Simulation summary

compound & symmetry & case & functional & remark & result \\
\hline
cyclo[C(C(C)(CH3))CHCHC(CH3)CHCH](ads) + O(ads) → cyclo[C(C(C)(CH3))CHCHC(CH2)CHCH](ads) + OH(ads) on Ru(0001) & - & - & RPBE//rev-vdW-DF2 & not checked against measurements & reaction energy E_rxn, non-interacting separate adsorbates 0.55 eV \\
Ge & - & Ar at an interstitial site (Ar_i) & r2SCAN with HSE06 band edges & a lower state may be missing; this method missed its lab check & only stable charge state 0.00 e \\
Ti(N(CH3)2)2(HCl)(NH2) adsorbed on N/Ti-terminated TiN(100) & - & - & RPBE//rev-vdW-DF2 & the same calculation in rev-vdW-DF2 missed its lab check; some starts fell apart, so it may be short-lived & energy of formation from Ti(s), CH4(g), NH3(g), HCl(g) and H2(g) 3.64 eV \\
O vacancy near the interface of SiO2 on the polar faces of 4H-SiC & - & 4.0 Å inside the amorphous SiO2 layer from interface 1, which it forms with the Si face ((0001)) of 4H-SiC, at a site with 2 bonds to Si & HSE06 & one site in one model; this method missed its lab check & isotropic hyperfine coupling constant A_iso of the 29Si nucleus with the most spin density, charge state +1 -1263.6 MHz \\
gaseous Si(NMe2)(OMe)3 & - & name: (dimethylamino)trimethoxysilane & ωB97M-V without VV10//ωB97X-D3(BJ) & not checked against measurements & orientationally averaged static electronic polarizability 15.7 Å^3 \\
gaseous AlMe2(dmae) & - & name: (2-dimethylaminoethoxo)dimethylaluminium & PBE0-D3(BJ)//ωB97X-D3(BJ) & not checked against measurements & vertical ionisation energy (VIE) 8.26 eV; adiabatic IE 7.84 eV \\
the gas-phase ion-pair formation e⁻ + In(O)Me → InMe⁺ + O⁻ + e⁻ & - & - & B2GP-PLYP-D3(BJ)//ωB97X-D3(BJ) & not checked against measurements & reaction threshold energy from thermochemistry at 0 K 9.40 eV \\
monoclinic HfO2 & P2_1/c, monoclinic & O vacancy (VO), 4-fold Hf-coordinated O site, mean distance 2.20 Å, total magnetic moment 1 μB for q = -1 and 2 μB for q = -2 & r2SCAN + one-dimensional multiphonon theory with HSE06 coupling & the spin is unsure; one charge would lose its carrier to a band; from an extrapolated curve; such values missed their lab check badly, and real capture can be far faster & direct non-radiative multiphonon capture cross-section for electrons at 300 K, defect initially in charge state -1 3.3e-20 cm² \\
RP Sr5Ti4O13 & - & (001) film at +1% biaxial strain, space group Cmc21, the ideal Ruddlesden-Popper cell's axes a ≤ b & PBEsol & not checked against measurements; functionals disagree on how polar it is; the cell is polar, so this may be a frozen ferroelectric's response; its symmetry isn't settled & P_ionic from formal oxidation states 11.9 μC/cm2 \\
organosilicate glass (SiCOH) with CH2 as a quarter of its bridges (modelled as Si32C16O48H32) & - & one CH4 molecule, at one cell's bottleneck, in a ring of 11 Si, 5 C and 6 O atoms, centred 1.43 Å from the nearest atom of the undisturbed glass, closest contact H to H 1.79 Å & r2SCAN+rVV10 & not checked against measurements; the glass is a bond-switching model & Ea for permeation (highest transition state on the easiest route through the glass vs. the free gas) 1.28 eV; activation energy for diffusion, from the most stable site to the top of the easiest path through the glass 1.59 eV; zero-point energy (ZPE) correction to the energy barrier for permeation 0.11 eV \\
gaseous [AlI3]2 & - & - & PBE0-D3(BJ) & - & shortest Al-I distance, centre to ligand 2.467 Å; maximum centre–ligand Al–I bond distance 2.659 Å; IAO atomic charge at the Al center 0.36 e; Q_Bader of the central Al 2.17 e; intramolecular distance between the two central atoms 3.505 Å \\
second intermediate in the cleavage of the Si–Ge bond of the SiGe cluster model SiH(GeH3)2-GeH3 by OH⁻ in aqueous solution & - & 3 further explicit waters, etchant at 1 mol/L, associative path; at this point: with the bond broken and a new group on the center & B3LYP-D4/C-PCM & - & length of the Si–Ge bond to the leaving group 4.140 Å; new-bond length d(Si–O) 1.676 Å; entering group–reaction centre–leaving group bond angle 48 ° \\
α-cristobalite SiO2(101) with a single-silanol density of 4.9 nm⁻², after 1.2 nm⁻² of OH were swapped for F & - & reaction OH(surface) + 1/2 F2(g) → F(surface) + 1/2 O2(g) + 1/2 H2(g), 1.63 nm² surface cell & RPBE//r2SCAN+rVV10 & not checked against measurements & ΔEr averaged over coverage from 0 to this value -0.76 eV \\
Sc-substituted wurtzite GaN (20.8% cation-site substitution) & - & fully relaxed, single Ga38Sc10N48 SQS & LDA & not checked against measurements & kt^2 5.5 % \\
isolated neutral Sn–Sn atom pair & - & lowest state found, impact parameter b = 0, vs. Ecm & scalar-relativistic PBE0 & not checked against measurements & minimum approach distance at an energy of 1 eV 2.067 Å; minimum approach distance at an energy of 3 eV 1.958 Å; minimum approach distance at an energy of 10 eV 1.748 Å; minimum approach distance at an energy of 30 eV 1.509 Å; minimum approach distance at an energy of 100 eV 1.233 Å; minimum approach distance at an energy of 300 eV 0.991 Å \\
Si & - & vanadium on a lattice site, charge 0, spin 1/2, about D2d symmetry, nucleus: Si with 3 Si at 2.35 Å and 1 V at 2.45 Å, 2.45 Å from the atom with the most spin, mean of 4 alike & HSE06 & the ground state is unsure; sensitive to the k-mesh & spin density integrated over the atom's Voronoi cell -0.102 electrons; s-orbital spin population in the atom's PAW sphere -0.011 electrons; p contribution to the site's PAW-sphere spin magnetisation -0.051 electrons; Nd↑ − Nd↓ in the atom's PAW sphere 0.004 electrons \\
clean RuAl(110) slab & - & I atom (bonded to 2 Ru of the surface) of reacted SiH2I2 (split into SiH (on Ru), H (on Ru), I (on Ru) and I (on Al and Ru)), coverage = 1.00/nm2 & RPBE ΔSCF on r2SCAN+rVV10 geometries & not checked against measurements; other products may be lower & ΔEB(I 3d5/2) relative to Si-bonded I in SiH2I2 gas with the surface's pre-adsorption work function added -2.34 eV \\
indium vacancy near the a-Al2O3/a-In3GaZn2O8 interface & - & 2.3 Å deep in a-In3GaZn2O8, measured from interface 1 & HISS & one site in one model; a metastable level in HSE06; the glass itself may hold the carrier; includes a wider rearrangement of the stack; the same calculation in HSE06 missed its lab check & thermodynamic charge-state transition energy (-1/-2) measured from the valence band top of amorphous In3GaZn2O8 2.74 eV; thermodynamic charge-state transition energy (-2/-3) measured from the valence band top of amorphous In3GaZn2O8 2.51 eV \\
reaction B(SH)2(g) + e⁻ → B(SH)(g) + SH⁺(g) + 2e⁻ & - & - & r2SCAN-D4//ωB97X-D3(BJ) & not checked against measurements & reaction threshold energy from thermochemistry at 0 K 14.21 eV \\
dissociation of adsorbed Hacac into adsorbed acac and H on Rh(211) & - & Hacac: acetylacetone (enol), acac: acetylacetonate & optB88-vdW//rev-vdW-DF2 & not checked against measurements & reaction energy E_rxn, non-interacting separate adsorbates -0.28 eV \\
substitutional fluorine impurity (F_O) in amorphous In-Ga-Zn-O of composition In:Ga:Zn = 2:1:1 & - & O site whose first shell was Ga (1.86, 1.88 Å), Zn (2.10 Å) and In (2.14 Å), electron chemical potential at the CBM, atomic chemical potentials set by ½F2 and ½O2 & DD-PBE0 & a learned potential made the glass; not checked against measurements; one site in one model; includes a lasting rearrangement of the glass & defect formation energy E^f[X^q] for q = -1 2.61 eV \\
0°-aligned H-MoTe2 bilayer undergoing interlayer slip from AbA BcB to AbA CaC & - & under -4% biaxial strain, stacking listed bottom to top, anions in uppercase & r2SCAN+rVV10 & not checked against measurements & shear domain wall energy (Frenkel-Kontorova model) 0.883 eV/nm; energy per unit length of a tensile strain soliton (FK model) 1.396 eV/nm; tensile domain wall width (Frenkel-Kontorova model) 7.07 nm \\
(001) RhSi surface & Pnma, orthorhombic & outer planes as cut: Si/Rh/Rh/Si at depths of 0.0/0.9/1.5/2.5 Å, axes: 5.6 × 3.1 × 6.4 Å & rev-vdW-DF2 & not checked against measurements & vacuum work function 4.90 eV \\
the gas-phase dissociative electron attachment e⁻ + RuCl(CO) → RuCl⁻ + CO & - & - & PBE0-D3(BJ)//ωB97X-D3(BJ) & not checked against measurements; a ground state's spin is unsure & reaction threshold energy from thermochemistry at 0 K 0.69 eV \\
surface-fluorinated α-Al2O3(0001), 15.3 F nm⁻² & - & reaction Al* + 3 F* + Hdmae(g) → Al vacancy + AlF2(dmae)(g) + HF(g) (dmae = 2-dimethylaminoethoxide) at a top Al atom (originally bonded to 3 O and 3 F), 1.37 nm² surface cell & RPBE//r2SCAN+rVV10 & r2SCAN+rVV10 missed its lab check on which materials etch & overall energy of reaction per atom etched 1.93 eV \\
wurtzite AlN(0001) film sandwiched between two Cu(110) electrodes under short-circuit boundary conditions & - & 8 cation planes thick, fcc Cu strained to fit the film, abrupt single-domain model, at the interface that the polarization points toward & r2SCAN+rVV10 & not checked against measurements & N_contacts/A for Al(film)–Cu(electrode) 21.6 per nm²; minimum Al(film)–Cu(electrode) interatomic distance d_min 2.41 Å; mean contact distance between the film's aluminum and the electrode's copper atoms 2.65 Å \\
L12 Al3Zr(111) under a thin melt-quenched TiN layer & - & 43 atoms/nm² layer, averaged over 2 samples, 116 Å² surface cell & LAK + Boltzmann transport & the same calculation in r2SCAN missed its lab check on pure metals; a learned potential made the layer; so thin a layer can crystallize, which makes the result depend on the cell; a wider cell would probably scatter more; a lower electronic state was found but not used & surface diffuseness 1 − p (0 = fully specular) 0.643; Δρ·d per surface, thick-film limit 11.31 μΩ cm nm \\
H loss from adsorbed HCOOH to give COOH* and H* on Mo(110) after preadsorption of 2.3 C5H5 per nm² & - & surface cell area 1.75 nm² & RPBE//rev-vdW-DF2 & - & barrier height from the adsorbed reactant to the transition state 0.19 eV; activation barrier for the back reaction starting from separately adsorbed products 0.87 eV \\
polar orthorhombic (Pca21) ZrO2 with Gd on 12.5% of the cation sites and F on 6.25% of the anion sites & - & stress-free, one quasi-random Zr28Gd4O60F4 cell & r2SCAN & not checked against measurements & average ion-clamped dielectric constant ε∞ 4.80 \\
amorphous InGaZnO4 with a low mass density of 5.53 g cm⁻³ & - & O atom (bonded to 2 In and 1 Ga at 1.83 to 2.16 Å), defect-free quenched configuration #3 & r2SCAN & such values missed their lab check; a learned potential made the glass & electric quadrupole coupling constant C_Q of the O-17 nucleus 5.69 MHz; η (EFG) 0.14 \\
GaN & P6_3mc, hexagonal & ordered alloy formed by replacing 1 out of every 8 N atoms with Si, wurtzite-type, uncharged Ga8N7Si cell in space group P3m1, [0001] tensile loading with all other stresses relaxed to zero & RPBE & - & true stress at 1% elongation 2.49 GPa; true stress at 2.5% elongation 6.09 GPa; true stress at 5% elongation 11.4 GPa; true stress at 6.2% elongation 13.5 GPa; true stress at 7.5% elongation 15.2 GPa; true stress at 8.6% elongation 16.2 GPa \\
splitting of the Si–Si bond of the Si model cluster SiH(SiH3)2-SiH3 by HF acting with HCl under aqueous conditions & - & reactants plus 3 explicit H2O, preformed etchant complex conc. 1 M, direct non-adduct route & B3LYP-D4/C-PCM & this method missed its lab check & free energy rise between the two structures that determine the ωB97M-V barrier (25 °C) 148.3 kJ/mol \\